Computed values

Ge5Si (Imm2, No. 44), (010) slab, 12.1 Å film with H-terminated surfaces
functional: DFT-PBE
ionization energy: 4.4 eV